DFT results

We ran RPBE at r²SCAN's lattice on interstitial C next to interstitial N in diamond cubic Si (space group Fd-3m) (charge 0, Cs symmetry) and found that its average N–Si bond length (3 bonds of the defect N, 64-site supercell, single k-point) is 1.755 Å and its average C–Si bond length (3 bonds of the defect C, 64-site supercell, single k-point) is 1.816 Å.